First-principles data

RPBE//rev-vdW-DF2 run on Sc3P2 (space group No. 62) (remark: not checked against measurements) finished: E_f (from solid Sc and black phosphorus) = -1.28 eV per atom
DFT (r2SCAN) run on CaSn (space group Cmcm), r2SCAN structure, axes c < a < b finished: specific Sharvin conductance, (111) plane = 0.260 ×10¹⁵ S/m²
HSE06 on r2SCAN geometries run on a-InGaZnO4 (cooling rate 270 K/ps), In atom (bonded to 5 O; 3.02 Å from the defect) at an O vacancy (charge 0; the missing O was bonded to 2 In and 1 Ga; nearest metals Ga at 1.1 Å, In at 2.0 Å, In at 3.0 Å, Zn at 3.2 Å and In at 3.6 Å) (remark: such values missed their lab check, which had only other elements; a learned potential made the glass; includes a lasting rearrangement of the glass) finished: ¹¹⁵In NQCC (C_Q) = 126 MHz
transition-state theory on HSE06-D3(BJ)//r2SCAN+rVV10 run on amorphous Si3N4 with 4.3 NH2 and 4.3 NH per nm², reaction N-H* + MoCl5 → N-MoCl4* + HCl at a full inhibitor layer of benzenethiol (bound by PhSH + NH2* → C6H5S* + NH3; 3.4 per nm²), 1.16 nm² cell, gas at 10 Pa (remark: not checked against measurements; its edge-sharing tetrahedra may be unusually reactive; one patch of a glass that a learned potential made; the slab has a lower form; with estimated vibrations) finished: log10 of the rate constant from the adsorbed state in s⁻¹ at 400 °C = -8.3
ωB97M-V//ωB97X-D3(BJ) run on gaseous IrI4⁻, anion of: iridium tetraiodide (remark: a ground state's spin is unsure) finished: spin multiplicity of the ground state = 3
DFT (r2SCAN) run on 4H-SiC, C interstitial next to interstitial N (C_i–N_i), 4H polytype, charge +1, Cs symmetry, local vibrational mode: the 3rd highest of 5 finished: harm. freq. = 1266 1/cm, harmonic wavenumber ν̃ with the defect's carbon-12 atom replaced by carbon-13 = 1262 1/cm, ν̃_harm (¹⁴N → ¹⁵N at the defect's N) = 1256 1/cm, harmonic frequency with one ¹²C atom 1.34 Å from the defect's C replaced by ¹³C = 1235 1/cm
LAK on r2SCAN geometries run on amorphous oxide of In and Zn in the atomic ratio 2:1, In atom (with a share of the trapped electrons; neighbours O at 2.08, 2.09, 2.24 and 2.29 Å; nearest metal Zn at 2.58 Å; 1.68 Å from the defect) at an O vacancy (charge 0; the missing O was bonded to 3 In and 1 Zn; nearest metals In at 1.7 Å, Zn at 1.8 Å, In at 2.2 Å, In at 3.0 Å and In at 3.3 Å) (remark: such values missed their lab check, which had only other elements; a learned potential made the glass; it may ionize in a larger cell) finished: ¹¹⁵In NQCC (C_Q) = 212 MHz, EFG tensor asymmetry = 0.12
r2SCAN+rVV10 run on lone Y adatom on a suspended 1T-PtSe2 sheet, one layer thick, with a single Pt vacancy (remark: this method missed its lab check; the atom pulls one of the sheet's from its place; a much deeper state that heals the lattice may be missing; a lower state that displaces an atom of the sheet isn't counted) finished: Eb at the lowest-energy site, relative to the free atom (positive = bound) = 9.32 eV, adsorption energy at the most stable site relative to bulk Y, negative if more stable than the bulk = -4.99 eV, energy at the global minimum site vs. adatom on the pristine sheet = -4.74 eV
r2SCAN-D4//ωB97X-D3(BJ) run on the reactant complex of the gas-phase abstraction Al(CH3)2Cl + SiH3 → Al(CH3)2 + SiH3Cl, doublet (remark: not checked against measurements) finished: enthalpy change from the free reactants at 298 K = -36.2 kJ/mol
ωB97M-V/SMD//B3LYP-D4 with 12 explicit outer waters run on the aqueous equilibrium [Cr(NH3)2(H2O)4]³⁺ + NH3 ⇌ [Cr(NH3)3(H2O)3]³⁺ + H2O (remark: this method missed its lab check; the method's mean absolute error on like measurements is 1.8 log units) finished: log10 of the complex formation constant at 25 °C = 2.3, standard Gibbs free energy of reaction at 25 °C = -13.0 kJ/mol
scalar-relativistic MP2 run on free pair of neutral boron and niobium atoms, head-on approach along the lowest potential curve found, at the stated c.m. energy (remark: not checked against measurements) finished: minimum interatomic separation R_min in a collision at 1000 eV = 0.3774 Å, minimum interatomic separation R_min in a collision at 3000 eV = 0.2332 Å
HSE06 on r2SCAN+rVV10 geometries run on wurtzite GaN:Zn (12.5% of cation sites) with compensating N vacancies (4.17% of N sites), stress-free, one Ga42Zn6N46 SQS, most favourable unconstrained ferroelectric reversal path identified in a cell of 48 f.u. (remark: not checked against measurements) finished: activation barrier for ferroelectric switching = 94.5 meV per formula unit
DFT (r2SCAN) run on Σ19 (116)[1-10] symmetric tilt bicrystal of bcc Mo with Si at the grain boundary, solute coverage of 1.63 nm⁻² (remark: this method missed its lab check) finished: segregation energy at the most stable site, relative to the most stable site in bulk Mo (negative = bound) = -1.62 eV
optB88-vdW//r2SCAN+rVV10 run on amorphous SiO2 with 4.1 OH per 100 Å² of surface, Mo(CO)6 adsorbed on a full inhibitor layer of acetic acid (bound by AcOH + OH* → C2H3O2* + H2O; 3.4 per nm²), less one molecule per cell,, lateral cell area: 1.45 nm² (remark: not checked against measurements; one patch of a glass that a learned potential made; the slab has a lower form) finished: molecular adsorption energy (negative if bound) = -0.78 eV
DFT-PBEsol run on marcasite-type NiSb2, structure optimized with r2SCAN, axes chosen so that b > a > c finished: mean Fermi velocity vF = 7.04 ×10⁵ m/s
rev-vdW-DF2 run on SiIN(CH3)2 on Si-terminated TaSi2(10-12) (remark: this method missed its lab check) finished: formation energy relative to CH4(g), NH3(g), SiH4(g), HI(g) and H2(g) = -0.87 eV
r2SCAN ΔSCF on r2SCAN+rVV10 geometries run on clean p(2×2)-reconstructed Si0.5Ge0.5(100) surface with asymmetric dimers, C atom (bonded to 3 F and C; one of 2 alike) of intact adsorbed hexafluoroacetylacetone (enol), surface coverage 0.82 nm⁻² (remark: not checked against measurements; one random arrangement of the alloy) finished: initial-state part of the C 1s shift (relative to C bonded to 3 F and C in gaseous Hhfac, 1.34, 1.34, 1.34 and 1.52 Å from its heavy neighbours) = -0.55 eV
DFT (r2SCAN) run on amorphous indium gallium zinc oxide with an atomic ratio of In:Ga:Zn = 2:1:2, O atom (bonded to 2 In and 2 Ga; 3.69 Å from the defect) at an O vacancy (charge 0; the missing O was bonded to 1 In, 1 Ga and 1 Zn; nearest metals Zn at 1.7 Å, In at 1.8 Å, Ga at 2.4 Å, Zn at 2.9 Å and In at 3.2 Å) (remark: such values missed their lab check; a learned potential made the glass; the sign means little, as η is near 1) finished: ¹⁷O quadrupole coupling C_Q (eQV_zz/h) = -2.52 MHz, EFG tensor asymmetry = 0.93
harmonic transition-state theory on r2SCAN+rVV10//rev-vdW-DF2 run on decomposition of adsorbed Al(CH3CH(CH2)CH3)Cl to adsorbed AlCl and CH3CH(CH2)CH3 on the aluminum-terminated (110) surface of γ-TiAl (remark: the same calculation in rev-vdW-DF2 missed its lab check on barriers; the slab's lower magnetic state isn't used) finished: log10 of the forward rate constant in s⁻¹ at 200 °C = 8.1, log10 of the forward rate constant in s⁻¹ at 300 °C = 8.8, log10 of the forward rate constant in s⁻¹ at 400 °C = 9.3, 300 °C reverse rate constant per site at unit coverages, log10(k/s⁻¹) = 11.9
DD-PBE0 run on N-doped amorphous In-Zn-O (one N_O, In:Zn = 1:1), four-coordinate oxygen site, bonds before substitution 1.93, 1.95 and 2.18 Å to Zn and 2.05 Å to In, εF at the CBM, ½N2 and ½O2 as references (remark: a learned potential made the glass; not checked against measurements, and a related check on crystals missed; one site in one model) finished: E_f (q = +1) = 5.45 eV, E_f (q = -1) = 4.07 eV
ωB97M-V/SMD//B3LYP-D4 run on aqueous cleavage of the Si-N bond of Si(NH2)3-NH2 (a cluster model of silicon nitride) by H2O2 (keeping its O-O bond), 1 M etchant, 3 more waters treated explicitly, associative channel (remark: this method missed its lab check; ωB97M-V's Si-N barriers are far below those from measured etch rates) finished: ΔG‡(25 °C, largest rise from reactants or any earlier minimum) = 51.0 kJ/mol, log10 of the pseudo-first-order Eyring rate constant per bond in s⁻¹ at 25 °C and 1 mol/L etchant = 3.9, log k2 (Eyring, per bond, k2 in M⁻¹ s⁻¹, 25 °C, infinite dilution) = 3.9
r2SCAN+rVV10 run on methyl-terminated OSG (SiCOH) with Me/Si ≈ 0.33 (Si30C10O55H30 cell), reaction Si-O + H2 → Si-H + H-O of one molecule with one Si-O bond, at one 1.63 Å bond picked for a low product, with the attacked Si bonded to 3 O and 1 C, and the leaving O to 2 Si at an angle of 145° to the bond, with the molecule beside it, before it reacts (remark: the glass is a bond-switching model) finished: Bader charge on the attacked Si atom = 3.16 e, net Bader charge on the departing O = -1.64 e, Bader charge on the attacking H atom of the molecule = -0.02 e, AIM charge on the hydrogen atom being transferred = 0.02 e
HSE06-D3(BJ)//r2SCAN+rVV10 run on clean germanium (001) surface with a 2×1 reconstruction, reaction SiH4(g) → SiH3* + H* (dissociative adsorption; SiH3 goes to the Sn atom and H to the Ge atom) at neighbouring atoms of two dimers in one row (bare Ge and bare Sn), 2.56 nm² slab cell (remark: r2SCAN+rVV10 missed its lab check on barriers) finished: barrier height referenced to the adsorbed state = 0.86 eV, transition state energy with respect to the isolated reactants = 0.38 eV, ΔE‡_rev = 1.37 eV, Ea,overall (largest energy increase from any state to a later one) = 0.86 eV
ωB97M-V/SMD//B3LYP-D4 run on the aqueous cleavage of the Ge-N bond of Ge(OH)3-NHGe(OH)3 (a cluster model of the oxidised surface of a nitride of Ge) by water, 3 further explicit waters, in pure water, associative path (remark: this method missed its lab check) finished: ΔE_elec of the reactant complex vs. separated reactants = -51.2 kJ/mol, relative electronic energy of TS1 (Ge–O bond forming, separated reactants = 0) = -2.2 kJ/mol, electronic energy change from the separated reactants to the first intermediate (adduct) = -23.2 kJ/mol, relative electronic energy of TS2 (2 H transfers, separated reactants as zero) = -1.7 kJ/mol, electronic energy of the addition intermediate Int2 relative to the separated-reactant asymptote = -70.9 kJ/mol, ΔEel of the Ge–N bond-breaking transition state TS3 vs. separated reactants = -48.1 kJ/mol
optB88-vdW//rev-vdW-DF2 run on Al(CH3)Cl* → Al(CH3)* + Cl* on Cu(111) (remark: the same calculation in rev-vdW-DF2 missed its lab check; the saddle has no imaginary mode on a rigid slab) finished: energy barrier for the surface reaction from the adsorbed initial state = 0.31 eV
r2SCAN+rVV10//PBE0-D3(BJ) run on gas-phase reaction Nb(CH3O)5 → NbH(CH3O)4 + HCHO (remark: not checked against measurements) finished: reaction enthalpy ΔrH at T = 298 K = 220.9 kJ/mol
ωB97M-V/SMD//B3LYP-D4 with 12 explicit outer waters run on aqueous half-reaction [Cu(C2H8N2)(H2O)3]²⁺ + e⁻ ⇌ [Cu(C2H8N2)(H2O)]⁺ + 2 H2O, ligand, in any protonation state: ethylenediamine (remark: the method's mean absolute error on like measurements is 0.19 V) finished: E° vs SHE = -0.14 V
rev-vdW-DF2 run on reaction tmeda* → CH3N(CH2)CH2CH2N(CH3)CH3* + H* on Si-terminated CoSi2(111), tmeda: tetramethylethylenediamine (remark: this method missed its lab check) finished: energy barrier for the surface reaction from the adsorbed initial state = 1.17 eV, transition-state level on the energy profile, with the gas-phase reactant as zero = -0.48 eV
RPBE//r2SCAN+rVV10 run on hydroxylated monoclinic HfO2(-111), with 2.3 terminal OH and 2.3 bridging OH per nm², after replacing 1.5 OH per nm² by Cl, reaction OH(surface) + 1/2 Cl2(g) → Cl(surface) + 1/2 O2(g) + 1/2 H2(g), 1.31 nm² cell (remark: not checked against measurements) finished: mean energy change of the reaction on going from zero to this coverage = 1.11 eV
rev-vdW-DF2//r2SCAN+rVV10 run on GeH4 on Si(111) terminated by one H atom per surface Si atom, molecular adsorbate, areal density 0.87 nm⁻² (remark: not checked against measurements) finished: Ead (negative values indicate attraction to the surface) = -0.14 eV
DFT (r2SCAN) run on amorphous HfO2 between TiN(001) electrodes with 5.2 more O per nm², Hf atom (bonded to 6 O at 1.99 to 2.24 Å and 1 Cl at 2.90 Å; bonded to the added Cl; 3.0 Å into the amorphous HfO2 from the electrode's outer plane) at Cl on N's site (in the electrode's outer plane) in a stack (remark: one small model of the interface; the stack has a lower, rebuilt form; includes a wider rearrangement of the stack; atoms move off their sites) finished: Hf Bader charge (ground state) = 2.69 e, electron gain Δn at the core-hole site (bands within ~1 eV of EF) = 0.31
HISS + transition-state theory with a kT/h prefactor run on unsaturated bond on Si coordinated by two Si atoms and one O atom close to where the HfO2/SiO2 film meets the Si(001) surface (model 2), 0.5 Å into the Si from interface 4, the lower (001) face of Si against SiO2, total charge 0, reaction: Si• + H2 → Si-H + H (remark: one path at one site in one model; the released atom ends up bonded, not free; the same calculation in HSE06 missed its lab check) finished: log10 of the zero-point-energy-corrected forward reaction frequency in Hz (s⁻¹) at 125 °C = 0.3, log10 of the zero-point-energy-corrected forward reaction frequency in Hz (s⁻¹) at 400 °C = 5.7, log10 of the ZPE-corrected reverse rate constant in s⁻¹ at 125 °C = -2.7, log10 of the ZPE-corrected reverse rate constant in s⁻¹ at 400 °C = 3.9